compound, symmetry, theory, remark, result
Pd₉Se, No. 129, r²SCAN+rVV10, the magnetic order is undecided, largest atomic moment 0.45 μB; magnetisation 0.17 T; size of the spin polarisation at Fermi level 52 %; lead of parallel spins over the best other order 0.0 meV per magnetic atom
Sr7Ru2O12, Pbam, r2SCAN, -, largest atomic moment 1.58 μB; magnetisation 0.00 T; lead of parallel spins over the best other order -21.7 meV per magnetic atom
oxovanadium(IV) sulfate, No. 9, r²SCAN+U+rVV10, the magnetic order is undecided, largest atomic moment 0.80 μB; magnetisation 0.15 T; lead of parallel spins over the best other order 0.0 meV per magnetic atom
CeGeAsO₆, No. 149, r2SCAN, the magnetic order is undecided, largest atomic moment 0.96 μB; magnetisation 0.11 T; lead of parallel spins over the best other order 0.0 meV per magnetic atom
LiMn5N6, C2/m, r2SCAN, -, largest atomic moment 3.25 μB; magnetisation 0.00 T; size of the spin polarisation at Fermi level 0.00 %; lead of parallel spins over the best other order -81 meV per magnetic atom
Mn2FeRh4Sn, Pmmn, r2SCAN, -, largest atomic moment 3.95 μB; magnetisation 1.40 T; size of the spin polarisation at Fermi level 100 %; lead of parallel spins over the best other order 55 meV per magnetic atom
Ni₁₃Al₂Te₅, No. 87, r2SCAN, the magnetic order is undecided, largest atomic moment 1.12 μB; magnetisation 0.00 T; size of the spin polarisation at Fermi level 0.00 %; lead of parallel spins over the best other order -3 meV per magnetic atom
GdAl₂₃GeSi₅O₄₈, No. 1, r2SCAN, the magnetic order is undecided, largest atomic moment 6.81 μB; magnetisation 0.11 T; lead of parallel spins over the best other order 0.0 meV per magnetic atom
Nb₃V₂Te₄, No. 8, r²SCAN+rVV10, -, largest atomic moment 1.63 μB; magnetisation 0.00 T; lead of parallel spins over the best other order -17 meV per magnetic atom
Cu₃Be₄Al₅O₁₆, No. 2, r²SCAN+U, the magnetic order is undecided, largest atomic moment 1.01 μB; magnetisation 0.10 T; lead of parallel spins over the best other order -1 meV per magnetic atom
Hf₄Bi₂P₃, No. 194, r²SCAN+D4, the magnetic order is undecided, largest atomic moment 0.26 μB; magnetisation 0.11 T; size of the spin polarisation at Fermi level 20 %
Lu₅Cu₄Zr₁₀N₂₀, No. 12, r2SCAN, the magnetic order is undecided, largest atomic moment 0.10 μB; magnetisation 0.01 T; size of the spin polarisation at Fermi level 47 %
Ca₇SnNb₈F₄₈, No. 8, r2SCAN, the magnetic order is undecided, largest atomic moment 0.49 μB; magnetisation 0.08 T; lead of parallel spins over the best other order 0.0 meV per magnetic atom
Ni₂SnBr₆, No. 163, r²SCAN+rVV10, -, largest atomic moment 1.54 μB; magnetisation 0.00 T; lead of parallel spins over the best other order -7 meV per magnetic atom
Ge₃₁MoTe₈Se₂₄, No. 8, r²SCAN+rVV10, -, largest atomic moment 2.41 μB; magnetisation 0.03 T; size of the spin polarisation at Fermi level 52 %; lead of parallel spins over the best other order 7 meV per magnetic atom
AcVO₃, No. 15, HSE06, -, largest atomic moment 1.48 μB; magnetisation 0.00 T; lead of parallel spins over the best other order -36 meV per magnetic atom
strontium mononitride, No. 12, r²SCAN+rVV10, -, largest atomic moment 0.25 μB; magnetisation 0.00 T; lead of parallel spins over the best other order -66 meV per magnetic atom
KGd2H2S2, R-3m, r2SCAN, the magnetic order is undecided, largest atomic moment 6.92 μB; magnetisation 1.22 T; size of the spin polarisation at Fermi level 82 %; lead of parallel spins over the best other order 0.0 meV per magnetic atom
SrCo4Si2, P4/nmm, r2SCAN, the magnetic order is undecided, largest atomic moment 1.90 μB; magnetisation 0.00 T; size of the spin polarisation at Fermi level 0.00 %; lead of parallel spins over the best other order -1 meV per magnetic atom
NiCrO3(SeO4), P21, r²SCAN+U, -, largest atomic moment 1.70 μB; magnetisation 0.00 T; lead of parallel spins over the best other order -5 meV per magnetic atom
Mg₂Cr₈Pd₉Pt₄Cu, No. 123, r²SCANh, -, largest atomic moment 3.48 μB; magnetisation 0.00 T; lead of parallel spins over the best other order -313 meV per magnetic atom
MgCoP, Pnma, r2SCAN, -, largest atomic moment 0.53 μB; magnetisation 0.00 T; size of the spin polarisation at Fermi level 0.00 %; lead of parallel spins over the best other order -4.8 meV per magnetic atom
CuFeMo₂O₈, No. 15, HSE06, -, largest atomic moment 4.02 μB; magnetisation 0.00 T; lead of parallel spins over the best other order -2 meV per magnetic atom
Co₂PtN, No. 63, r2SCAN, -, largest atomic moment 1.38 μB; magnetisation 0.00 T; size of the spin polarisation at Fermi level 0.00 %; lead of parallel spins over the best other order -63 meV per magnetic atom
CrBe31C16, I-43m, r2SCAN, the magnetic order is undecided, largest atomic moment 2.45 μB; magnetisation 0.14 T; size of the spin polarisation at Fermi level 100 %; lead of parallel spins over the best other order -1 meV per magnetic atom
B20 CrGe, P213, PBEsol, -, largest atomic moment 0.70 μB; magnetisation 0.33 T; size of the spin polarisation at Fermi level 28 %; lead of parallel spins over the best other order 5 meV per magnetic atom
Mg4CrRhV6O16, R-3m, r2SCAN, -, largest atomic moment 2.36 μB; magnetisation 0.35 T; lead of parallel spins over the best other order -21 meV per magnetic atom
YCu31O48, R3, r²SCAN+U, -, largest atomic moment 0.89 μB; lead of parallel spins over the best other order -79 meV per magnetic atom
KSrIrTaO₆, No. 216, r2SCAN, -, largest atomic moment 0.44 μB; magnetisation 0.09 T; size of the spin polarisation at Fermi level 87 %; lead of parallel spins over the best other order 15.3 meV per magnetic atom
CrVO₃, No. 148, r²SCAN+U, -, largest atomic moment 2.41 μB; magnetisation 0.00 T; lead of parallel spins over the best other order -22 meV per magnetic atom
Mn(H₂PO₄)₂, No. 15, r²SCAN+U+rVV10, -, largest atomic moment 4.32 μB; magnetisation 0.00 T; lead of parallel spins over the best other order -3 meV per magnetic atom
FeCo₃B₄, No. 6, r2SCAN, the magnetic order is undecided, largest atomic moment 1.68 μB; magnetisation 0.20 T; size of the spin polarisation at Fermi level 52 %; lead of parallel spins over the best other order 0.0 meV per magnetic atom